rhombohedral AlLaO3 (R-3c), Mg-Mg pair (Mg(Al)–Mg(Al))
functional: PBE0
remark: the host may rearrange around Mg_Al–Mg_Al(0); a level of Mg_Al–Mg_Al may be missing
charge-state transition level (-2/0) referenced to the VBM: 1.04 eV

InLa3O6 (Cmc21), In-site Ni (Ni(In))
functional: r2SCAN with HSE06 band edges
charge-state transition level (+2/+3) referenced to the VBM: 0.04 eV
charge-state transition level (+2/+3) under the CBM: 4.24 eV

Cu2TiTe3 (C2/m), interstitial H
functional: HSE06
charge-state transition level (0/+1) referenced to the VBM: 0.01 eV
charge-state transition level (0/+1) under the CBM: 0.39 eV
charge-state transition level (-1/0) referenced to the VBM: 0.01 eV
charge-state transition level (-1/0) under the CBM: 0.38 eV

ordered chalcopyrite P2SnZn, Zn-site Gd (Gd(Zn))
functional: r2SCAN with HSE06 band edges
remark: 4f levels left out
charge-state transition level (0/+1) referenced to the VBM: 1.66 eV
charge-state transition level (0/+1) under the CBM: 0.01 eV

wurtzite ZnO (P63mc), interstitial Zn
functional: r2SCAN with HSE06 band edges
remark: further charges may be stable
charge-state transition level (0/+1) referenced to the VBM: 2.49 eV

Ba3N2OZn (P4/mmm), interstitial H atom (H(i))
functional: r2SCAN with HSE06 band edges
charge-state transition level (0/+1) referenced to the VBM: 1.29 eV
charge-state transition level (0/+1) under the CBM: 0.00 eV

PbSe (Cmcm), Se vacancy
functional: HSE06
remark: further charges may be stable
charge-state transition level (0/+2) referenced to the VBM: 0.93 eV
charge-state transition level (0/+2) under the CBM: 0.40 eV

CdCsO9P3 (Pnma), O vacancy (V(O)), multiplicity 4, Wyckoff letter c, fractional position 0.36, 0.25, 0.57
functional: r2SCAN with HSE06 band edges
remark: further charges may be stable
charge-state transition level (0/+2) referenced to the VBM: 2.09 eV
charge-state transition level (0/+2) under the CBM: 4.33 eV